DFT results

We ran r2SCAN on the Σ9 (7 7 10)/(-1 -1 14)[1-10] asymmetric tilt grain boundary in bcc Ta (remark: not checked against measurements) and found that its energy per unit area to cleave the defect-free crystal along the boundary planes is 5.75 J/m².